crystal & space group & system & functional & remark & result \\
\hline
(110) Fe2 Hf3 In1 surface & No. 123 & thickness t = 12.9 Å & PBEsol+DMFT & - & maximum long-time d-shell magnetic moment in the paramagnetic phase 0.284 μ_B; largest instantaneous d-shell magnetic moment 1.760 μ_B; m*/m_band 1.188 \\
Al4 Mo1 Ni2 Ti1 & No. 25 & neutral Va_Al (next to 4 Al, 2 Mo, 6 Ni and 2 Ti), 32-atom simulation cell & PBEsol+DMFT & - & maximum long-time d-shell magnetic moment in the paramagnetic phase 0.219 μ_B; largest instantaneous d-shell magnetic moment 1.756 μ_B \\
TiVSn2Se8 & P1 & I substituting for Se (site 6 of 8), 1 in 16 & PBEsol+DMFT & - & maximum long-time d-shell magnetic moment in the paramagnetic phase 1.356 μ_B; largest instantaneous d-shell magnetic moment 2.184 μ_B \\
NiS2 (nickel disulfide) & No. 58 & (100)-oriented surface, thickness t = 18.1 Å & PBEsol+DMFT & - & maximum long-time d-shell magnetic moment in the paramagnetic phase 0.430 μ_B; largest instantaneous d-shell magnetic moment 1.121 μ_B; m*/m_band 1.759 \\
Mg1 O4 V2 & No. 141 & Au_V, 1/8 substitution & PBEsol+DMFT & - & maximum long-time d-shell magnetic moment in the paramagnetic phase 1.917 μ_B; largest instantaneous d-shell magnetic moment 2.160 μ_B \\
Fe6 Ga1 V1 & No. 123 & Al_Ga, 1/4 substitution & PBEsol+DMFT & - & maximum long-time d-shell magnetic moment in the paramagnetic phase 2.350 μ_B; largest instantaneous d-shell magnetic moment 2.628 μ_B \\
N2 S1 Ti2 & No. 194 & P_S, 1/6 substitution & PBEsol+DMFT & - & maximum long-time d-shell magnetic moment in the paramagnetic phase 0.021 μ_B; largest instantaneous d-shell magnetic moment 1.359 μ_B \\
Ca1 O10 V4 & No. 6 & Cr_V (site 2 of 4), 1/8 substitution & PBEsol+DMFT & doubtful: differences from other cells or methods may come from unequal k-meshes, smearings or other settings & maximum long-time d-shell magnetic moment in the paramagnetic phase 0.996 μ_B; largest instantaneous d-shell magnetic moment 1.750 μ_B \\
gamma2-Mn5Al8 & - & - & PBEsol+DMFT & - & maximum long-time d-shell magnetic moment in the paramagnetic phase 2.326 μ_B; largest instantaneous d-shell magnetic moment 2.857 μ_B \\
Ga2 La1 Ni1 Ru1 & No. 129 & - & PBEsol+DMFT & - & maximum long-time d-shell magnetic moment in the paramagnetic phase 0.074 μ_B; largest instantaneous d-shell magnetic moment 1.476 μ_B \\
Co3 Fe1 & No. 164 & - & PBEsol+DMFT & - & maximum long-time d-shell magnetic moment in the paramagnetic phase 0.636 μ_B; largest instantaneous d-shell magnetic moment 1.892 μ_B \\
Mn3 N1 & - & film, in (11-20) orientation,, thickness ≈ 8 Å & PBEsol+DMFT & - & maximum long-time d-shell magnetic moment in the paramagnetic phase 3.193 μ_B; largest instantaneous d-shell magnetic moment 3.458 μ_B \\
K4HfTi3S8 & R-3m & - & PBEsol+DMFT & - & maximum long-time d-shell magnetic moment in the paramagnetic phase 0.704 μ_B; largest instantaneous d-shell magnetic moment 1.609 μ_B; m*/m_band 1.756 \\
RuIrO4 & Cmmm & neutral C interstitial, 24-atom cell & PBEsol+DMFT & - & maximum long-time d-shell magnetic moment in the paramagnetic phase 0.392 μ_B; largest instantaneous d-shell magnetic moment 1.533 μ_B \\
Co1 Cs3 H6 & No. 225 & - & PBEsol+DMFT & - & maximum long-time d-shell magnetic moment in the paramagnetic phase 0.037 μ_B; largest instantaneous d-shell magnetic moment 1.192 μ_B \\
BaIrRhGa5 & C2/m & - & PBEsol+DMFT & - & maximum long-time d-shell magnetic moment in the paramagnetic phase 0.024 μ_B; largest instantaneous d-shell magnetic moment 1.136 μ_B; m*/m_band 1.017 \\